Computed values

Q: What does r2SCAN meta-GGA give for Li4RhNbO6 in C2?
A: The electron mass 7° off the a-axis is 3.0 m0, the electron effective mass along [010] is 4.8 m0 and the electron mass 7° off the ab-plane normal is 6.5 m0.